{"formula": "L12 LaPb3", "xc": "PET-OMat-S (machine-learned potential)", "bulk modulus B_0 [GPa]": 44}
{"formula": "TiRuO4", "sg": "I41md, #109", "xc": "MACE-MPA-0 (machine-learned potential)", "bulk modulus B_0 [GPa]": 219}
{"formula": "Si3Ge3N8", "sg": "C2", "xc": "PET-OMat-S+D3(BJ) (machine-learned potential)", "bulk modulus B_0 [GPa]": 224}
{"formula": "Nb2WCN2", "sg": "Amm2", "xc": "GGA-PBEsol", "bulk modulus B_0 [GPa]": 349}
{"formula": "Pd2GaSb", "sg": "Pmn21", "xc": "MACE-MPA-0 (machine-learned potential)", "bulk modulus B_0 [GPa]": 89}
{"formula": "Zn3CdSe4O12", "sg": "P-1, #2", "xc": "SevenNet-0 (machine-learned potential)", "bulk modulus B_0 [GPa]": 70}
{"formula": "NiPtAg6Cu8", "sg": "Pm, #6", "xc": "SevenNet-l3i5 (machine-learned potential)", "bulk modulus B_0 [GPa]": 124}
{"formula": "NiCuAl", "sg": "P3m1, #156", "xc": "GGA-PBE", "bulk modulus B_0 [GPa]": 133}
{"formula": "Sn3SiGe2O12", "sg": "P2", "xc": "MACE-MPA-0 (machine-learned potential)", "bulk modulus B_0 [GPa]": 22}
{"formula": "Ni3Zn2Pt", "sg": "C2/m, #12", "xc": "PET-OMat-S (machine-learned potential)", "bulk modulus B_0 [GPa]": 168}
{"formula": "Sn2SiGeO8", "sg": "Immm, #71", "xc": "GGA-PBEsol", "bulk modulus B_0 [GPa]": 225}
{"formula": "ordered Zr0.25Ti0.75Li", "sg": "I4mm, #107", "xc": "PW91", "bulk modulus B_0 [GPa]": 35}
{"formula": "Cs4BaNa7", "sg": "P-3m1", "xc": "MACE-MPA-0 (machine-learned potential)", "bulk modulus B_0 [GPa]": 3}
{"formula": "Sc4AlGaN6", "sg": "C2/m, #12", "xc": "PET-OMat-S (machine-learned potential)", "bulk modulus B_0 [GPa]": 201}
{"formula": "ZrTiN", "sg": "Pmn21, #31", "xc": "PET-OMat-S (machine-learned potential)", "bulk modulus B_0 [GPa]": 178}
{"formula": "wolframite InTaO4", "sg": "P2/c, #13", "experiment": "bulk modulus 179 GPa (wolframite)", "xc": "MACE-MPA-0 (machine-learned potential)", "bulk modulus B_0 [GPa]": 164}
{"formula": "Th4AsP3", "sg": "Im-3m", "xc": "r2SCAN meta-GGA", "bulk modulus B_0 [GPa]": 107}
{"formula": "Fe2PtNi", "sg": "Pmmm, #47", "xc": "EAM (force field)", "bulk modulus B_0 [GPa]": 167}
{"formula": "NbWMo2S8", "sg": "Pmm2", "xc": "GFN1-xTB (tight binding)", "bulk modulus B_0 [GPa]": 55}
{"formula": "In3GaScAlN6", "sg": "Cm, #8", "xc": "PET-OMAD-S (machine-learned potential)", "bulk modulus B_0 [GPa]": 149}
{"formula": "SnSi2C3", "sg": "Cmc21, #36", "xc": "GGA-PBEsol", "bulk modulus B_0 [GPa]": 192}
{"formula": "KNa3In2Al2", "sg": "P-4m2, #115", "xc": "PET-MAD-S 1.6 (machine-learned potential)", "bulk modulus B_0 [GPa]": 27}
{"formula": "FePtNi6", "sg": "Fm-3m, #225", "xc": "GGA-PBEsol", "bulk modulus B_0 [GPa]": 232}
{"formula": "luzonite-type In0.25Ga0.75P", "xc": "GGA-PBE", "bulk modulus B_0 [GPa]": 71}